## Hf₄MnCuP₂ in Pm
DFT (r2SCAN) results
Hf 5d orbital occupancy per atom: 3.2
barycentre of the filled part of the Hf 5d band referenced to the Fermi energy: -2.31 eV
Mn 3d orbital occupancy per atom: 5.7
barycentre of the filled part of the Mn 3d band referenced to the Fermi energy: -2.43 eV
Cu 3d orbital occupancy per atom: 9.6
barycentre of the filled part of the Cu 3d band referenced to the Fermi energy: -3.97 eV

## Cu₂Fe₂Br₇ in C2/c
r2SCAN+U+rVV10 results
Cu 3d orbital occupancy per atom: 9.7
copper 3d band centre (filled states only, valence band top at zero): -1.46 eV
Fe 3d orbital occupancy per atom: 6.2
iron 3d band centre (filled states only, valence band top at zero): -4.29 eV
Br 4p orbital occupancy per atom: 5.5
bromine 4p band centre (filled states only, valence band top at zero): -2.72 eV

## ScPa₃N₆ in Cmc2₁
DFT (r2SCAN) results
N 2p orbital occupancy per atom: 3.8
nitrogen 2p band centre (filled states only, valence band top at zero): -2.18 eV

## CoRuO₄ in P2₁/c
r2SCAN+U results
Co 3d orbital occupancy per atom: 6.8
cobalt 3d band centre (filled states only, valence band top at zero): -5.09 eV
Ru 4d orbital occupancy per atom: 5.6
ruthenium 4d band centre (filled states only, valence band top at zero): -4.45 eV
O 2p orbital occupancy per atom: 4.9
oxygen 2p band centre (filled states only, valence band top at zero): -3.80 eV

## Pr2Pd3Ge5 in Ibam
DFT (r2SCAN) results
Ge 4p orbital occupancy per atom: 2.7
barycentre of the filled part of the Ge 4p band referenced to the Fermi energy: -3.57 eV

## V₆O₁₁ in Cmcm
r2SCAN+U results
V 3d orbital occupancy per atom: 3.0
barycentre of the filled part of the V 3d band referenced to the Fermi energy: -3.70 eV
O 2p orbital occupancy per atom: 4.9
barycentre of the filled part of the O 2p band referenced to the Fermi energy: -4.66 eV

## ScI₂Cl in C2/m
r2SCAN+rVV10 results
Sc 3d orbital occupancy per atom: 1.6
I 5p orbital occupancy per atom: 5.3
iodine 5p band centre (filled states only, valence band top at zero): -1.65 eV
Cl 3p orbital occupancy per atom: 5.4
chlorine 3p band centre (filled states only, valence band top at zero): -3.32 eV

## Ti₂GaSi₃ in Amm2
DFT (r2SCAN) results
Si 3p orbital occupancy per atom: 2.8
barycentre of the filled part of the Si 3p band referenced to the Fermi energy: -3.98 eV

## Ti₂Au₆In in C2/m
DFT (r2SCAN) results
In 5p orbital occupancy per atom: 2.6
barycentre of the filled part of the In 5p band referenced to the Fermi energy: -4.35 eV

## CsCeBr₄ in Cmcm
r2SCAN+U results
Cs 5p orbital occupancy per atom: 6.0
cesium 5p band centre (filled states only, valence band top at zero): -7.53 eV
Ce 5d orbital occupancy per atom: 1.6
Ce 4f orbital occupancy per atom: 1.2
cerium 4f band centre (filled states only, valence band top at zero): -0.14 eV
Br 4p orbital occupancy per atom: 5.5

## In₂WO₆ in P2₁2₁2₁
DFT (r2SCAN) results
O 2p orbital occupancy per atom: 4.9
oxygen 2p band centre (filled states only, valence band top at zero): -2.12 eV

## HgSn₂Bi₂ in C2/m
r2SCAN+rVV10 results
Bi 6s orbital occupancy per atom: 1.9
barycentre of the filled part of the Bi 6s band referenced to the Fermi energy: -10.85 eV
Bi 6p orbital occupancy per atom: 3.2
barycentre of the filled part of the Bi 6p band referenced to the Fermi energy: -2.72 eV

## Ba₂PdZn₄Si₃ in P4̄m2
DFT (r2SCAN) results
Ba 5p orbital occupancy per atom: 6.0
barycentre of the filled part of the Ba 5p band referenced to the Fermi energy: -13.34 eV
Pd 4d orbital occupancy per atom: 9.6
barycentre of the filled part of the Pd 4d band referenced to the Fermi energy: -2.86 eV
Zn 3d orbital occupancy per atom: 10
barycentre of the filled part of the Zn 3d band referenced to the Fermi energy: -7.45 eV

## PtAu₅Zn₆ in Immm
DFT (r2SCAN) results
Pt 5d orbital occupancy per atom: 9.4
barycentre of the filled part of the Pt 5d band referenced to the Fermi energy: -3.38 eV
Au 5d orbital occupancy per atom: 9.8
barycentre of the filled part of the Au 5d band referenced to the Fermi energy: -5.12 eV
Zn 3d orbital occupancy per atom: 10
barycentre of the filled part of the Zn 3d band referenced to the Fermi energy: -7.83 eV

## HfTi4Fe5 in P4/mmm
DFT (r2SCAN) results
Hf 5d orbital occupancy per atom: 3.2
barycentre of the filled part of the Hf 5d band referenced to the Fermi energy: -2.90 eV
Ti 3d orbital occupancy per atom: 2.9
barycentre of the filled part of the Ti 3d band referenced to the Fermi energy: -2.43 eV
Fe 3d orbital occupancy per atom: 7.0
barycentre of the filled part of the Fe 3d band referenced to the Fermi energy: -2.05 eV

## Rb₃Sr₂NpS₆ in C2/m
r2SCAN+rVV10 results
Rb 4p orbital occupancy per atom: 6.0
rubidium 4p band centre (filled states only, valence band top at zero): -10.42 eV
Np 6d orbital occupancy per atom: 2.6
Np 5f orbital occupancy per atom: 3.9
neptunium 5f band centre (filled states only, valence band top at zero): -0.99 eV
S 3p orbital occupancy per atom: 5.0

## PbTe in Cm
r2SCAN+rVV10 results
Pb 6s orbital occupancy per atom: 1.9
lead 6s band centre (filled states only, valence band top at zero): -7.62 eV
Pb 6p orbital occupancy per atom: 1.8
Te 5s orbital occupancy per atom: 1.8
tellurium 5s band centre (filled states only, valence band top at zero): -10.53 eV
Te 5p orbital occupancy per atom: 4.4

## Sc4Ru5In in P4/mmm
DFT (r2SCAN) results
In 5p orbital occupancy per atom: 2.1
barycentre of the filled part of the In 5p band referenced to the Fermi energy: -3.20 eV

## MnNi4Au in F-43m
DFT (r2SCAN) results
Mn 3d orbital occupancy per atom: 5.6
barycentre of the filled part of the Mn 3d band referenced to the Fermi energy: -2.83 eV
Ni 3d orbital occupancy per atom: 8.9
barycentre of the filled part of the Ni 3d band referenced to the Fermi energy: -1.91 eV
Au 5d orbital occupancy per atom: 9.7
barycentre of the filled part of the Au 5d band referenced to the Fermi energy: -4.96 eV

## C₂H₃N₅O₂ in P2₁/c
r2SCAN+rVV10 results
N 2p orbital occupancy per atom: 2.8
nitrogen 2p band centre (filled states only, valence band top at zero): -3.80 eV

## WRu5Ga4 in P4/mmm
DFT (r2SCAN) results
W 5d orbital occupancy per atom: 4.6
barycentre of the filled part of the W 5d band referenced to the Fermi energy: -3.78 eV
Ru 4d orbital occupancy per atom: 7.4
barycentre of the filled part of the Ru 4d band referenced to the Fermi energy: -2.49 eV
Ga 4s orbital occupancy per atom: 0.9
barycentre of the filled part of the Ga 4s band referenced to the Fermi energy: -7.60 eV

## VPd₁₄Sn in P4/mmm
DFT (r2SCAN) results
V 3d orbital occupancy per atom: 3.6
barycentre of the filled part of the V 3d band referenced to the Fermi energy: -1.95 eV
Pd 4d orbital occupancy per atom: 9.3
barycentre of the filled part of the Pd 4d band referenced to the Fermi energy: -2.66 eV
Sn 5s orbital occupancy per atom: 1.3
barycentre of the filled part of the Sn 5s band referenced to the Fermi energy: -8.41 eV

## La2Rh3CuGa4 in P-4m2
DFT (r2SCAN) results
Cu 3d orbital occupancy per atom: 9.7
barycentre of the filled part of the Cu 3d band referenced to the Fermi energy: -3.36 eV
Ga 4s orbital occupancy per atom: 1.2
barycentre of the filled part of the Ga 4s band referenced to the Fermi energy: -6.79 eV
Ga 4p orbital occupancy per atom: 2.0
barycentre of the filled part of the Ga 4p band referenced to the Fermi energy: -2.83 eV

## SrPd₃Au₉ in C2/m
DFT (r2SCAN) results
Pd 4d orbital occupancy per atom: 9.4
barycentre of the filled part of the Pd 4d band referenced to the Fermi energy: -2.39 eV
Au 5d orbital occupancy per atom: 9.8
barycentre of the filled part of the Au 5d band referenced to the Fermi energy: -4.02 eV

## Na₂GdF₆ in P321
DFT (r2SCAN) results
Gd 5d orbital occupancy per atom: 0.9
gadolinium 5d band centre (filled states only, valence band top at zero): -2.30 eV
Gd 4f orbital occupancy per atom: 7.0
gadolinium 4f band centre (filled states only, valence band top at zero): -0.60 eV
F 2p orbital occupancy per atom: 5.5
fluorine 2p band centre (filled states only, valence band top at zero): -1.42 eV

## kilchoanite (Ca₃Si₂O₇)
DFT (r2SCAN) results
Si 3p orbital occupancy per atom: 0.9
silicon 3p band centre (filled states only, valence band top at zero): -3.45 eV
O 2p orbital occupancy per atom: 5.3
oxygen 2p band centre (filled states only, valence band top at zero): -1.88 eV

## La₂Pd₄Ga₃ in Cmce
DFT (r2SCAN) results
La 5d orbital occupancy per atom: 2.1
barycentre of the filled part of the La 5d band referenced to the Fermi energy: -2.69 eV
La 4f orbital occupancy per atom: 0.2
barycentre of the filled part of the La 4f band referenced to the Fermi energy: -2.19 eV
Pd 4d orbital occupancy per atom: 9.2
barycentre of the filled part of the Pd 4d band referenced to the Fermi energy: -3.47 eV

## Rb2Cu3PuF12 in P-1
r2SCAN+U results
Pu 5f orbital occupancy per atom: 4.7
plutonium 5f band centre (filled states only, valence band top at zero): -2.08 eV
F 2p orbital occupancy per atom: 5.6
fluorine 2p band centre (filled states only, valence band top at zero): -4.15 eV

## Rb2GdInO4 in P-3m1
DFT (r2SCAN) results
In 5s orbital occupancy per atom: 0.6
indium 5s band centre (filled states only, valence band top at zero): -4.27 eV
In 5p orbital occupancy per atom: 0.8
indium 5p band centre (filled states only, valence band top at zero): -2.45 eV
O 2p orbital occupancy per atom: 5.0
oxygen 2p band centre (filled states only, valence band top at zero): -1.44 eV

## MgHf in P3̄m1
DFT (r2SCAN) results
Hf 5d orbital occupancy per atom: 3.2
barycentre of the filled part of the Hf 5d band referenced to the Fermi energy: -1.65 eV

## PaZrCo₂ in Amm2
DFT (r2SCAN) results
Co 3d orbital occupancy per atom: 7.8
barycentre of the filled part of the Co 3d band referenced to the Fermi energy: -2.03 eV

## Tl₂Ag₂F₇ in Cmmm
DFT (r2SCAN) results
Tl 6s orbital occupancy per atom: 0.9
barycentre of the filled part of the Tl 6s band referenced to the Fermi energy: -6.12 eV
Tl 6p orbital occupancy per atom: 0.6
barycentre of the filled part of the Tl 6p band referenced to the Fermi energy: -5.73 eV
Ag 4d orbital occupancy per atom: 9.9
barycentre of the filled part of the Ag 4d band referenced to the Fermi energy: -2.30 eV